TiBiS₂ (space group P-6m2, #187) by DFT-r2SCAN (remark: without LO-TO splitting) => highest zone-center phonon 390 cm⁻¹
SnPbW₂S₈ (space group P1, #1) by optB88-vdW (remark: doubtful: it includes the strain energy of another functional's geometry) => formation energy -0.44 eV per atom
YInP2O8 (space group I-4m2) by DFT-PBEsol => longitudinal speed of sound in a polycrystal 6.933 km/s, transverse speed of sound in a polycrystal 3.615 km/s, elastic Debye temperature 533.5 K
SrIrO6I (space group P312) by SevenNet-l3i5 (machine-learned potential) => shear modulus (Hill average) 31.23 GPa, Young's modulus (Hill average) 83.35 GPa, elastic constant C11 156.4 GPa, elastic constant C12 95.51 GPa, elastic constant C13 55.07 GPa, elastic constant C33 87.90 GPa
SrLiSi (space group P6₃/mmc, #194) by DFT-HSE06 => calculated band gap 0.00 eV
Cs₃RbCu₂P₂ (space group Pm, #6) by DFT-PBEsol (remark: doubtful) => mean electronic relative permittivity 7.216, long-wavelength refractive index (mean over directions) 2.686
Ca2Fe2OS2F2 (space group I4/mmm) by DFT-PBEsol => lowest optical phonon at the zone centre (negative if imaginary) 91.43 cm⁻¹
Co₄Sb₃AsS₄ (space group P1, #1) by DFT (LDA) => energy of mixing from CoAsS and CoSbS in the Pca21 structure 18.67 meV/atom